KRb3Ni2O4 [Amm2, orthorhombic] by PBE+U (remark: doubtful: it includes the strain energy of another functional's geometry) -> ΔE_mix vs. I4/mmm Rb2NiO2 and I4/mmm K2NiO2 5.212 meV atom⁻¹